First-principles data

* wurtzite AlN (P63mc), B on Al's site next to interstitial N, charge +3, Cs symmetry, local vibrational mode: the 2nd highest of 5: r2SCAN meta-GGA (remark: the structure may be metastable in r2SCAN) harmonic wavenumber 1193 cm-1, harmonic wavenumber (¹⁰B in place of ¹¹B at the defect's B) 1232 cm-1
* bare Cu(111), band of the symmetric Mo-Cl stretch of Cl bonded to Cu and Mo (one mode per cell) at the reacting site after the step MoOCl4 → MoOCl3* + Cl*, 0.9 nm² cell: r2SCAN+rVV10 (remark: such values missed their lab check in r2SCAN+rVV10; the product may have lower forms) harmonic wavenumber 311 cm-1
* hydroxylated α-Al2O3(0001), with 15.3 bridging OH per nm², band of the bend of OH bonded to two Al (one mode per cell) at the reacting site after the step O-MoCl4* + H2O → O-MoCl3(OH)* + HCl (earlier: MoCl5 binds at O-H and loses Cl as HCl), 1.4 nm² cell: r2SCAN+rVV10 (remark: such values missed their lab check in r2SCAN+rVV10; the product may have lower forms) harmonic wavenumber 849 cm-1, harmonic wavenumber with D in place of H 685 cm-1
* α-cristobalite SiO2(101) with 4.9 single silanols per nm², band of the S-H stretch of weakly hydrogen-bonded SH bonded to Mo (one mode per cell) at the reacting site after the step O-MoOCl3* + H2S → O-MoOCl2(SH)* + HCl (earlier: MoOCl4 binds at O-H and loses Cl as HCl), 1.6 nm² cell: DFT (PBEsol) (remark: such values missed their lab check in r2SCAN+rVV10; the product may have lower forms) harmonic wavenumber 2538 cm-1
* (0001) face of beta-Si3N4 carrying 6.0 NH2 sites and 6.0 NH sites per nm², band of the rock of NH2 bonded to Si (one mode per cell) at the reacting site after the step N-HfCl3* + N2H4 → N-HfCl2(NHNH2)* + HCl (earlier: HfCl4 binds at N-H and loses Cl as HCl), computational cell 1.5 nm² in area: DFT (PBEsol) (remark: such values missed their lab check in r2SCAN+rVV10; the product may have lower forms; less sure, as it couples to atoms that were held) harmonic wavenumber 829 cm-1
* dimerized Si(100) slab (2×1 reconstruction, one terminal H per dimer atom), band of the bend of CH bonded to two C and Si (mixed with the bend of CH bonded to two C; C-C stretch of CH bonded to two C; the 3rd highest in wavenumber of 3 such; one mode per cell) at the reacting site after the step Si-H* + CoCp2 → Si-C5H5* + CoH(C5H5), computational cell 1.2 nm² in area: rev-vdW-DF2 (remark: the product may have lower forms) harmonic wavenumber 927 cm-1
* amorphous InGaZnO4 with a surface OH density of 6.9 nm⁻², band of the Zr-O stretch of OH bonded to In and Zr (one mode per cell) at the reacting site before the step O-ZrCl3* + H2O → O-ZrCl2(OH)* + HCl (earlier: ZrCl4 binds at O-H and loses Cl as HCl), computational cell 1.2 nm² in area: DFT (PBEsol) (remark: such values missed their lab check in r2SCAN+rVV10; one small patch, and a learned potential made the glass; other bonds also changed, which the equation doesn't show; less sure, as it couples to atoms that were held) harmonic wavenumber 615 cm-1
* cubic Y2O3 (Ia-3), Si on Y's site next to interstitial H, charge +2, C1 symmetry, local vibrational mode: the 3rd highest of 7, a bend or wag of H across its bond to O: HSE06 at r2SCAN's lattice harmonic wavenumber 939 cm-1
* hydroxylated (-111) surface of monoclinic HfO2 with 2.3 terminal OH/nm² and 2.3 bridging OH/nm², band of the bend of OH bonded to two Hf (the 2nd highest in wavenumber of 3 such; one mode per cell) at the reacting site after the step O-H* + Si2Cl6 → O-Si(SiCl3)Cl2* + HCl (SiCl3 = trichlorosilyl), computational cell 1.3 nm² in area: r2SCAN+rVV10 (remark: such values missed their lab check in r2SCAN+rVV10; the product may have lower forms) harmonic wavenumber 971 cm-1, harmonic wavenumber with D in place of H 707 cm-1
* uncovered (110) face of molybdenum, band of the in-plane vibration of H bonded to three Mo (the lower in wavenumber of 2 such; one mode per cell) at the reacting site before the step C5H5* + H* → CpH (earlier: CpH dissociates at a bond to H), computational cell 1.1 nm² in area: rev-vdW-DF2 (remark: such values missed their lab check in r2SCAN+rVV10) harmonic wavenumber 736 cm-1
* zinc-blende gallium arsenide, substitutional oxygen on the arsenic site complexed with substitutional magnesium on the gallium site, charge -2, Cs symmetry, local vibrational mode: the 3rd highest of 3: PBEsol at r2SCAN's lattice harmonic wavenumber (64-site cell, one k-point) 304 cm-1
* monoclinic zirconia (P21/c), interstitial oxygen complexed with substitutional germanium on the zirconium site, charge +1, C1 symmetry, local vibrational mode: the only one, mainly a stretch of O-O: PBEsol at r2SCAN's lattice (remark: its lab check passed, but had no case like this) harmonic wavenumber 1059 cm-1
* bare W(110), band of the Mo-O stretch of O bonded to Mo and two W (mixed with the symmetric W-O stretch of O bonded to Mo and two W; one mode per cell) at the reacting site after the step MoO2Cl2 → MoO2Cl* + Cl*, 1.1 nm² cell: rev-vdW-DF2 (remark: such values missed their lab check in r2SCAN+rVV10; the product may have lower forms) harmonic wavenumber 526 cm-1
* wurtzite GaN (P63mc), Be on Ga's site next to a vacancy of N, charge +2, Cs symmetry, local vibrational mode: the 5th highest of 5, in a phonon gap: r2SCAN meta-GGA (remark: its lab check passed, but had no case like this) harmonic wavenumber 450 cm-1, harmonic wavenumber (¹⁵N in place of ¹⁴N at an N 1.71 Å from the defect's Be) 444 cm-1
* HfSiO4 (I41/amd), La on Hf's site next to interstitial H, charge 0, C1 symmetry, local vibrational mode: the 2nd highest of 4, a bend or wag of H across its bond to O: r2SCAN meta-GGA harmonic wavenumber 1252 cm-1, harmonic wavenumber (96-site cell, one k-point) 1274 cm-1, harmonic wavenumber (¹⁸O in place of ¹⁶O at an O 0.99 Å from the defect's H) 1249 cm-1
* uncovered (111) face of iridium, band of the umbrella of CH3 bonded to C (2 modes per cell) at the reacting site after the step ZnEt* → Zn* + Et* (earlier: ZnEt2 dissociates at its bond to Et), computational cell 1.0 nm² in area: r2SCAN+rVV10 (remark: such values missed their lab check in r2SCAN+rVV10; noisy force constants; the product may have lower forms) harmonic wavenumber (intensity-weighted mean) 1369 cm-1